1. RaLaCuS3 [Cmcm]: r²SCAN+rVV10 principal component of the electric field gradient at the radium site 5.26 ×10²¹ V/m², radium electric field gradient (EFG) asymmetry parameter 0.99, principal component of the electric field gradient at the lanthanum site 4.59 ×10²¹ V/m², lanthanum electric field gradient (EFG) asymmetry parameter 0.45, magnitude of the La quadrupole coupling constant 22.9 MHz, position of the highest-frequency peak in the lanthanum NQR spectrum 4.79 MHz
2. ilmenite-type LiTaO3: DFT-r2SCAN dNN(Ta–O) 1.91 Å, dNN(Li–O) 2.14 Å